DFT results

DFT-r2SCAN gives a (11-20)-oriented surface of Fe3Ni (No. 166) (top layer 2 Fe, then FeNi and, on the other side, top layer FeNi, then 2 Fe) a mean surface energy γ of 2.47 J/m² and a tensile surface stress averaged over both faces and all in-plane directions of 1.6 N/m.

DFT-r2SCAN gives the (001) surface of La2CuAl7 (P4mm) (ending in La over Al, 2 Al and Cu and, on the other side, ending in Al over 2 Al) a mean surface energy γ of 1.30 J/m² and a tensile surface stress averaged over both faces and all in-plane directions of 0.7 N/m.

DFT-r2SCAN gives a (01-12)-oriented surface of Zr2Co3Ir (No. 166) (top layer 2 Co, then Zr and, on the other side, top layer Zr, then CoIr) a mean surface energy γ of 2.28 J/m² and a tensile surface stress averaged over both faces and all in-plane directions of 1.8 N/m.

DFT-r2SCAN predicts that a (100)-oriented surface of Mg2Rh5GeB2 (No. 127) (top layer B, then Rh and, on the other side, top layer Mg, then Rh) has a mean surface energy γ of 2.04 J/m² and a tensile surface stress averaged over both faces and all in-plane directions of 1.4 N/m.

DFT-r2SCAN gives the (010) surface of LiInP2O7 (P21) (ending in half a plane of In over O) a mean surface energy γ of 1.02 J/m² and a tensile surface stress averaged over both faces and all in-plane directions of -0.6 N/m.

DFT-r2SCAN gives a (01-12)-oriented surface of KIn3Cr2O8(OH)6 (No. 166) (top layer 2 O, then 2 H, KIn, 2 H, 2 O, O, 2 O, O and CrH and, on the other side, top layer O, then 2 O, O and Cr) a mean surface energy γ of 0.56 J/m², an E − E_VBM of occupied surface states of 0.80 eV and a tensile surface stress averaged over both faces and all in-plane directions of 0.5 N/m.

DFT-r2SCAN predicts that a (100)-oriented surface of Sc2RuAu (No. 123) (top layer RuAu, then 2 Sc and, on the other side, top layer 2 Sc, then RuAu) has a mean surface energy γ of 1.97 J/m² and a tensile surface stress averaged over both faces and all in-plane directions of 0.8 N/m.

DFT-r2SCAN gives a (101)-oriented surface of AgCuHgGeS4 (No. 82) (top layer a half layer of Hg, then S) a mean surface energy γ of 0.37 J/m² and a tensile surface stress averaged over both faces and all in-plane directions of -0.2 N/m.

DFT-r2SCAN predicts that a (211)-oriented surface of Pu2C3-type Y2C3 (top layer Y, then C and C and, on the other side, top layer Y, then Y and C) has a mean surface energy γ of 1.21 J/m² and a tensile surface stress averaged over both faces and all in-plane directions of 0.5 N/m.

DFT-r2SCAN gives the (100) surface of Zr23S32 (P1) (ending in ZrS2 (out of Zr5S8) over Zr, Zr4S7 (out of Zr4S8) and Zr6S8 and, on the other side, ending in S (out of Zr4S8) over Zr4S6 (out of Zr5S8) and ZrS) a mean surface energy γ of 0.78 J/m² and a tensile surface stress averaged over both faces and all in-plane directions of 0.2 N/m.

DFT-r2SCAN predicts that a (10-10)-oriented surface of Zr5Pb3Se (No. 193) (top layer ZrPbSe, then Zr and, on the other side, top layer Zr, then Zr and Pb) has a mean surface energy γ of 1.43 J/m² and a tensile surface stress averaged over both faces and all in-plane directions of 1.1 N/m.

DFT-r2SCAN predicts that the (0001) surface of CaNi2Si (P63/mmc) (ending in Ca over Ni and, on the other side, ending in Ni over Si) has a mean surface energy γ of 1.20 J/m² and a tensile surface stress averaged over both faces and all in-plane directions of 0.5 N/m.

DFT-r2SCAN predicts that the (111) surface of Nb6Co16Si7 (Fm-3m) (ending in 3 Co over Co and, on the other side, ending in 3 Nb over 3 Co) has a mean surface energy γ of 2.80 J/m² and a tensile surface stress averaged over both faces and all in-plane directions of 1.2 N/m.

DFT-r2SCAN predicts that the (10-11) surface of Sc4PtZn2Ga (R-3m) (ending in Sc over Zn, Sc and Pt and, on the other side, ending in Ga over Sc) has a mean surface energy γ of 1.57 J/m² and a tensile surface stress averaged over both faces and all in-plane directions of 1.1 N/m.

DFT-r2SCAN gives a (101)-oriented surface of LaIrGe (No. 109) (top layer a half layer of La, then La and Ir and, on the other side, top layer a half layer of La, then Ge) a mean surface energy γ of 1.33 J/m² and a tensile surface stress averaged over both faces and all in-plane directions of 0.8 N/m.

r2SCAN+rVV10 predicts that the (0001) surface of W2MoSe6 (P3m1) (ending in Se over W, Se, Se, W, Se and Se and, on the other side, ending in Se over Mo, Se and Se) has a mean surface energy γ of 0.13 J/m², a cleavage energy per unit area of 16.1 meV/Å^2 and a tensile surface stress averaged over both faces and all in-plane directions of 0.0 N/m.